PET-OMat-S (machine-learned potential) predicts that Ga3Al3N4P2 (space group P3m1) has a VRH shear modulus G of 71.32 GPa, a Hill Young's modulus EH of 180.0 GPa, an elastic stiffness c11 of 214.5 GPa, an elastic stiffness c12 of 74.00 GPa, an elastic stiffness c13 of 74.46 GPa and an elastic stiffness c33 of 262.3 GPa.

PET-OMat-S (machine-learned potential) predicts that FeCo2Te4 (space group C2/m) has a VRH shear modulus G of 43.95 GPa, a Hill Young's modulus EH of 101.2 GPa, an isotropic Poisson ratio (VRH) of 0.151, an aggregate compressional wave velocity VP of 3.606 km/s, a vt (polycrystal) of 2.313 km/s and a Debye temperature from elastic wave velocities of 279.8 K.